At the DFT (r2SCAN) level, cation-codoped polar orthorhombic ZrO2 containing Sc (3.12% of cation sites) and Ta (3.12% of cation sites) (stress-free, one quasi-random Zr30ScTaO64 cell, single domain, axis 1 the long one and 3 along the polarization as counted from fluorite) (remark: not checked against measurements) shows a piezoelectric coefficient d33 of -1.8 pm/V, a piezoelectric coefficient d31 of -4.3 pm/V, a piezoelectric coefficient d32 of -2.9 pm/V, a piezoelectric coefficient d15 of -4.0 pm/V, a piezoelectric coefficient d24 of 8.5 pm/V and a thin-film piezoelectric coefficient d33,f along c, substrate-clamped of -3.93 pm/V.

According to r2SCAN+rVV10, bis(2,4-dimethylpentadienyl)ruthenium adsorbed on methylated a-SiO2 representing SiOCH, with surface densities of 2.8 nm⁻² for Si-CH3 and 1.4 nm⁻² for OH (1.45 nm² cell) (remark: one patch of a glass that a learned potential made; the slab may have a lower form) has a difference in cell dipole moment, after minus before adsorption (positive if its positive end points outward) of 0.26 e Å, a zero-point energy correction to the adsorption energy of 0.05 eV and a harmonic ΔS of adsorption at 250 °C and 1 bar of -195 J/(mol K).

According to HSE06 on r2SCAN geometries, an O atom (bonded to 1 In and 2 Ga; 3.69 Å from the defect) at interstitial H (charge +1; as a hydroxyl; nearest metals Zn at 2.4 Å, In at 2.6 Å, Ga at 2.7 Å, In at 3.1 Å and In at 3.1 Å) in non-crystalline In–Ga–Zn oxide with [In]:[Ga]:[Zn] = 3:1:1 (remark: such values missed their lab check; a learned potential made the glass) has a ¹⁷O quadrupole coupling C_Q (eQV_zz/h) of 5.37 MHz.

At the DFT (r2SCAN) level, an O atom (neighbours Ga at 1.90 Å (which has 3 O), Zn at 2.00 Å (4 O), Zn at 2.04 Å (5 O), Zn at 2.04 Å (4 O); 2.76 Å from the defect) at an O vacancy (charge +1; the missing O was bonded to 1 Ga and 3 Zn; nearest metals Ga at 1.6 Å, Zn at 2.0 Å, Zn at 2.0 Å, Zn at 2.6 Å and Zn at 3.5 Å) in non-crystalline In–Ga–Zn oxide with [In]:[Ga]:[Zn] = 1:3:6 (remark: a learned potential made the glass; this form is never the stable one in HSE06) shows a Ns↑ − Ns↓ in the atom's PAW sphere of 0.005 electrons and a p component of the local spin magnetization in the PAW sphere of 0.046 electrons.